First-principles data

| crystal | symmetry | functional | result |
|---|---|---|---|
| tetragonal BYF (BaY2F8) | P4/mmm | r²SCAN | field gradient Vzz (F) -3.45 ×10²¹ V/m²; field gradient's asymmetry (F) 0.72 |
| tetragonal cobalt manganite (CoMn2O4) | I41/amd | r2SCAN+U | field gradient Vzz (Co) -1.76 ×10²¹ V/m²; field gradient's asymmetry (Co) 0.22; quadrupole coupling size (Co) 17.9 MHz; highest NQR line (Co) 3.82 MHz; field gradient Vzz (Mn) 1.72 ×10²¹ V/m²; field gradient's asymmetry (Mn) 0.49 |